Calculated properties

## Zn4B6O13 (I-43m, no. 217), temperature: 300, grain: 20
Boltzmann equation in PET-MAD, on a structure that the potential relaxed and DFT didn't results
mean phonon thermal conductivity κ_ph at 300 K and 20 nm grain size from the Boltzmann transport equation with a machine-learned interatomic potential: 4.86 W/m·K

## gadolinium lutetium oxide (GdLu3O6) (R3, no. 146)
r2SCAN meta-GGA results
shear modulus G: 71 GPa
Young's modulus E: 185 GPa

## Mg3Cd5SbN (P3m1, no. 156)
r2SCAN meta-GGA results
net spin moment: 0.00 μB per atom

## rhenium osmium carbide (Re2OsC) (P-6m2, no. 187), (20-21) face
r2SCAN meta-GGA results
surface energy γ: 3.80 J m⁻²